Task: estimate the TASK result for a vacant Al site near the interface of SiO$_2$ on both polar faces of Al$_{0.25}$Ga$_{0.75}$N (interface 2: N-polar Al$_{0.25}$Ga$_{0.75}$N(000$\bar{1}$) against SiO$_2$, site 3.9 Å into Al$_{0.25}$Ga$_{0.75}$N with 4 N neighbours) (remark: one site in one model; the defect moves or rebonds away from this site; not converged with the cell's size; the same calculation in HSE06 missed its lab check).
Answer: energy of the +3/0 transition level relative to the valence-band edge of Al$_{0.25}$Ga$_{0.75}$N 0.32 eV